DFT results

Within transition-state theory with Eckart tunneling on ωB97M-V//ωB97X-D3(BJ), ligand exchange between ZrCl4 and SiH3N(CH3)2 to give Zr(N(CH3)2)Cl3 and SiH3Cl in the gas phase (remark: not checked against measurements) is found to have a log₁₀ reaction probability per collision (100 °C, high-pressure limit) of -9.4, a log₁₀ reaction probability per collision (200 °C, high-pressure limit) of -8.7, a log₁₀ reaction probability per collision (300 °C, high-pressure limit) of -8.2 and a log₁₀ reaction probability per collision (400 °C, high-pressure limit) of -7.8. Within transition-state theory with Eckart tunneling on ωB97M-V//ωB97X-D3(BJ), the metathesis reaction RuCl4 + BH3 → RuHCl3 + BH2Cl in the gas phase (remark: not checked against measurements; in ωB97M-V at 300 °C it's limited by collisions, so only an upper bound; a ground state's spin is unsure; overstated, as the saddle lies below the reactants) is found to have a log₁₀ reaction probability per collision (100 °C, high-pressure limit) of 0.0, a log₁₀ reaction probability per collision (200 °C, high-pressure limit) of 0.0, a log₁₀ reaction probability per collision (300 °C, high-pressure limit) of 0.0 and a log₁₀ reaction probability per collision (400 °C, high-pressure limit) of 0.0.